Simulation summary

formula, symmetry, theory, result
Co4I3Br9, R-3, r²SCAN+rVV10, calculated bandgap 1.2 eV
Co2SrH6, P63/mcm, DFT-r2SCAN, ΔE_f -0.3 eV atom⁻¹